First-principles data

[transition-state theory on r2SCAN+rVV10] monoclinic HfO2(001) (aminated, bridging NH2: 3.8 nm⁻², bridging OH: 3.8 nm⁻²), reaction C4H9S* → C4H8 + S* + H* at a full inhibitor layer of butanethiol (bound by BuSH + NH2* → C4H9S* + NH3; 3.8 per nm²), in-plane cell area 1.06 nm² (remark: this method missed its lab check on layers' densities and losses; a higher saddle may lie on the way; other bonds change too; the slab has a lower form; with estimated vibrations): log10 of the site-normalised net rate (s⁻¹) at 150 °C, parallel reactions not considered = -21.0, log10 of the site-normalised net rate (s⁻¹) at 250 °C, parallel reactions not considered = -14.4, log10 of the site-normalised net rate (s⁻¹) at 350 °C, parallel reactions not considered = -9.9, log10 of the site-normalised net rate (s⁻¹) at 450 °C, parallel reactions not considered = -6.6
[transition-state theory on optB88-vdW//r2SCAN+rVV10] bare Si-Co-Si-terminated CoSi2(111) surface, reaction [C6H6N]* + Ru(tmm)(CO)3 → [C6H6N]Ru(tmm)(CO)2* + CO (Ru(tmm)(CO)3 = tricarbonyl(trimethylenemethane)ruthenium) at a full inhibitor layer of aniline (bound by aniline → C6H6N* + H*; 3.6 per nm²), 10 Pa gas pressure, 1.10 nm² cell (remark: not checked against measurements; from a constrained structure, not a true saddle; the final products' energy is unknown; with estimated vibrations): log10 of the site-normalised net rate (s⁻¹) at 150 °C, parallel reactions not considered = -56.6, log10 of the site-normalised net rate (s⁻¹) at 250 °C, parallel reactions not considered = -46.3, log10 of the site-normalised net rate (s⁻¹) at 350 °C, parallel reactions not considered = -39.4
[transition-state theory on HSE06-D3(BJ)//r2SCAN+rVV10] amorphous Si3N4 with 4.3 NH2 and 4.3 NH per nm², reaction N-H* + MoO2Cl2 → N-MoO2Cl* + HCl at a full inhibitor layer of octylphosphonic acid (bound by OctPO3H2 + NH2* → PC8H18O3* + NH3; 4.3 per nm²), 1.16 nm² cell, gas at 10 Pa (remark: not checked against measurements; from a constrained structure, not a true saddle; its edge-sharing tetrahedra may be unusually reactive; one patch of a glass that a learned potential made; other bonds change too; the slab has a lower form; the true top may be higher; with estimated vibrations): log10 of the site-normalised net rate (s⁻¹) at 250 °C, parallel reactions not considered = -12.1, log10 of the site-normalised net rate (s⁻¹) at 400 °C, parallel reactions not considered = -9.4, log10 of the site-normalised net rate (s⁻¹) at 550 °C, parallel reactions not considered = -7.7
[transition-state theory on r2SCAN+rVV10] clean (110) surface of RuO2, reaction HfCl4 → HfCl3* + Cl* at a full inhibitor layer of aniline (bound by aniline → C6H6N* + H*; 1.7 per nm²), 10 Pa gas pressure, 1.18 nm² cell (remark: not checked against measurements; an unconfirmed saddle; r2SCAN+rVV10's magnetism here may be an artefact; the inhibitors move aside, over an unknown barrier; the product can fall back, so it assumes a further step that takes 1 s; with estimated vibrations): log10 of the site-normalised net rate (s⁻¹) at 150 °C, parallel reactions not considered = -1.1, log10 of the site-normalised net rate (s⁻¹) at 250 °C, parallel reactions not considered = -0.9, log10 of the site-normalised net rate (s⁻¹) at 350 °C, parallel reactions not considered = -0.7
[transition-state theory on rev-vdW-DF2//r2SCAN+rVV10] Ru (0001), bare, reaction Ru(tmm)(CO)3 → Ru(tmm)(CO)2* + CO* (Ru(tmm)(CO)3 = tricarbonyl(trimethylenemethane)ruthenium) at a full inhibitor layer of CF3C2H4SH (bound by CF3C2H4SH → C3H4SF3* + ½ H2; 5.7 per nm²), 10 Pa gas pressure, 1.57 nm² cell (remark: not checked against measurements; from a constrained structure, not a true saddle; the final products' energy is unknown; the inhibitors move aside, over an unknown barrier; with estimated vibrations): log10 of the site-normalised net rate (s⁻¹) at 150 °C, parallel reactions not considered = -71.4, log10 of the site-normalised net rate (s⁻¹) at 250 °C, parallel reactions not considered = -58.0, log10 of the site-normalised net rate (s⁻¹) at 350 °C, parallel reactions not considered = -48.9
[transition-state theory on rev-vdW-DF2//r2SCAN+rVV10] amorphous Al2O3 with 7.2 OH per nm², carrying the product of O-H* + MoOF4 → O-MoOF3* + HF, reaction MoOF3* + H2 → MoHF3(OH)*, 1.11 nm² cell, gas at 10 Pa (remark: not checked against measurements; a lower path may exist; one patch of a glass that a learned potential made; the product can fall back, so it assumes a further step that takes 1 s; the slab has a lower form; with estimated vibrations): log10 of the site-normalised net rate (s⁻¹) at 150 °C, parallel reactions not considered = -25.1, log10 of the site-normalised net rate (s⁻¹) at 250 °C, parallel reactions not considered = -22.6, log10 of the site-normalised net rate (s⁻¹) at 350 °C, parallel reactions not considered = -20.8, log10 of the site-normalised net rate (s⁻¹) at 450 °C, parallel reactions not considered = -19.6
[transition-state theory on rev-vdW-DF2//r2SCAN+rVV10] bare W(110), reaction Ru(tmm)(CO)3 → C7H5O3Ru* + H* (by C-H scission; Ru(tmm)(CO)3 = tricarbonyl(trimethylenemethane)ruthenium) at a full inhibitor layer of aniline (bound by aniline → C6H6N* + ½ H2; 2.7 per nm²), 1.48 nm² cell, gas at 10 Pa (remark: not checked against measurements; an unconfirmed saddle; assumes that the H is carried off; with estimated vibrations): log10 of the site-normalised net rate (s⁻¹) at 150 °C, parallel reactions not considered = -13.1, log10 of the site-normalised net rate (s⁻¹) at 250 °C, parallel reactions not considered = -11.3, log10 of the site-normalised net rate (s⁻¹) at 350 °C, parallel reactions not considered = -10.0
[transition-state theory on r2SCAN+rVV10] Cu (111), bare, reaction CoCp(CO)2 → C7H4CoO2* + H* (by C-H scission; CoCp(CO)2 = dicarbonyl(cyclopentadienyl)cobalt), 10 Pa gas pressure, 0.88 nm² cell (remark: this method missed its lab check on sticking probabilities; a structure isn't fully relaxed; assumes that the H is carried off): log10 of the site-normalised net rate (s⁻¹) at 150 °C, parallel reactions not considered = 0.2, log10 of the site-normalised net rate (s⁻¹) at 250 °C, parallel reactions not considered = 1.5, log10 of the site-normalised net rate (s⁻¹) at 350 °C, parallel reactions not considered = 1.3, log10 of the site-normalised net rate (s⁻¹) at 450 °C, parallel reactions not considered = 1.1
[transition-state theory on r2SCAN+rVV10] clean (100) surface of TiN, reaction [C6H6N]* + TiI4 → I* + [C6H6N]TiI3* at a full inhibitor layer of aniline (bound by aniline → C6H6N* + ½ H2; 4.5 per nm²), less one molecule per cell,, 10 Pa gas pressure, 1.78 nm² cell (remark: not checked against measurements; a product has no bond to the surface, and might desorb; other bonds change too; the product can fall back, so it assumes a further step that takes 1 s; with estimated vibrations): log10 of the site-normalised net rate (s⁻¹) at 250 °C, parallel reactions not considered = -8.4, log10 of the site-normalised net rate (s⁻¹) at 400 °C, parallel reactions not considered = -9.6, log10 of the site-normalised net rate (s⁻¹) at 550 °C, parallel reactions not considered = -10.3
[transition-state theory on r2SCAN+rVV10] amorphous WO3 with 4.1 OH per nm² (a model of tungsten's native oxide), reaction MoCl5 → MoCl4* + Cl* at a full inhibitor layer of ethanol (bound by EtOH + OH* → C2H5O* + H2O; 3.4 per nm²), 1.46 nm² cell, gas at 10 Pa (remark: not checked against measurements; one patch of a glass that a learned potential made; the product can fall back, so it assumes a further step that takes 1 s; with estimated vibrations): log10 of the site-normalised net rate (s⁻¹) at 250 °C, parallel reactions not considered = -2.9, log10 of the site-normalised net rate (s⁻¹) at 400 °C, parallel reactions not considered = -5.3, log10 of the site-normalised net rate (s⁻¹) at 550 °C, parallel reactions not considered = -6.7
[transition-state theory on optB88-vdW//r2SCAN+rVV10] amorphous SiO2 with 4.1 OH per nm², reaction [C6H5O]* + HfCl4 → Cl* + [C6H5O]HfCl3 at a full inhibitor layer of phenol (bound by phenol + OH* → C6H5O* + H2O; 4.1 per nm²), less one molecule per cell,, 1.45 nm² cell, gas at 10 Pa (remark: not checked against measurements; an unconfirmed saddle; one patch of a glass that a learned potential made; the slab has a lower form; with estimated vibrations): log10 of the site-normalised net rate (s⁻¹) at 150 °C, parallel reactions not considered = -8.5, log10 of the site-normalised net rate (s⁻¹) at 250 °C, parallel reactions not considered = -7.1, log10 of the site-normalised net rate (s⁻¹) at 350 °C, parallel reactions not considered = -6.1
[transition-state theory on optB88-vdW//r2SCAN+rVV10] a-MoO3 surface (4.1 OH nm⁻²) representing the native oxide of molybdenum, reaction [C4H10O3P]* + Ru(tmm)(CO)3 → [C4H10O3P]Ru(tmm)(CO)2* + CO (Ru(tmm)(CO)3 = tricarbonyl(trimethylenemethane)ruthenium) at a full inhibitor layer of butylphosphonic acid (bound by BuPO3H2 + OH* → PC4H10O3* + H2O; 3.4 per nm²), less one molecule per cell,, 10 Pa gas pressure, 1.46 nm² cell (remark: not checked against measurements; a structure isn't fully relaxed; from a constrained structure, not a true saddle; its electronic state is in doubt; may be too low, as electrons probably enter the slab's coarsely sampled conduction band; one patch of a glass that a learned potential made; the reference layer relaxed to a lower form; with estimated vibrations): log10 of the site-normalised net rate (s⁻¹) at 150 °C, parallel reactions not considered = -13.0, log10 of the site-normalised net rate (s⁻¹) at 250 °C, parallel reactions not considered = -10.6, log10 of the site-normalised net rate (s⁻¹) at 350 °C, parallel reactions not considered = -9.0
[transition-state theory on rev-vdW-DF2//r2SCAN+rVV10] Ge(100) (2×1) reconstructed surface with every dimer atom capped by one H, reaction Ge-H* + AsH3 → Ge-AsH2* + H2, 10 Pa gas pressure, 1.28 nm² cell (remark: this method missed its lab check on sticking probabilities; a lower path may exist): log10 of the site-normalised net rate (s⁻¹) at 150 °C, parallel reactions not considered = -15.3, log10 of the site-normalised net rate (s⁻¹) at 250 °C, parallel reactions not considered = -12.0, log10 of the site-normalised net rate (s⁻¹) at 350 °C, parallel reactions not considered = -9.7, log10 of the site-normalised net rate (s⁻¹) at 450 °C, parallel reactions not considered = -8.1
[transition-state theory on ωB97M-V//r2SCAN+rVV10] Si0.5Ge0.5(100)-(2×1), with one H on each dimer atom, reaction Ge-H* + SiCl4 → Ge-Cl* + SiHCl3, 1.22 nm² cell, gas at 10 Pa (remark: r2SCAN+rVV10 missed its lab check on sticking probabilities; one random arrangement of the alloy): log10 of the site-normalised net rate (s⁻¹) at 150 °C, parallel reactions not considered = -15.9, log10 of the site-normalised net rate (s⁻¹) at 250 °C, parallel reactions not considered = -12.8, log10 of the site-normalised net rate (s⁻¹) at 350 °C, parallel reactions not considered = -10.6, log10 of the site-normalised net rate (s⁻¹) at 450 °C, parallel reactions not considered = -9.0
[transition-state theory on r2SCAN+rVV10] Mo (110), bare, reaction Mo(cht)(CO)3 → Mo(cht)(CO)2* + CO* (Mo(cht)(CO)3 = tricarbonyl(cycloheptatriene)molybdenum) at a full inhibitor layer of acetic acid (bound by AcOH → C2H3O* + O* + ½ H2; 3.9 per nm²), less one molecule per cell,, 10 Pa gas pressure, 1.54 nm² cell (remark: not checked against measurements; a higher saddle may lie on the way; the product can fall back, so it assumes a further step that takes 1 s; with estimated vibrations): log10 of the site-normalised net rate (s⁻¹) at 150 °C, parallel reactions not considered = 1.2, log10 of the site-normalised net rate (s⁻¹) at 250 °C, parallel reactions not considered = 1.1, log10 of the site-normalised net rate (s⁻¹) at 350 °C, parallel reactions not considered = -0.1
[transition-state theory on optB88-vdW//r2SCAN+rVV10] wurtzite CoO(0001) with 5.7 bridging OH per nm² (a model of cobalt's native oxide), carrying the product of RuCp2 → C10H9Ru* + H* (by C-H scission, and then H2O leaves to the gas, taking the surface's OH with it), reaction Ru(C5H5)(C5H4)* + H2 → RuH(C5H4)* + CpH, 10 Pa gas pressure, 1.40 nm² cell (remark: not checked against measurements; the precursor's own reaction is doubtful; this method nearly closes the oxide's gap): log10 of the site-normalised net rate (s⁻¹) at 150 °C, parallel reactions not considered = -22.1, log10 of the site-normalised net rate (s⁻¹) at 250 °C, parallel reactions not considered = -16.4, log10 of the site-normalised net rate (s⁻¹) at 350 °C, parallel reactions not considered = -12.6, log10 of the site-normalised net rate (s⁻¹) at 450 °C, parallel reactions not considered = -10.0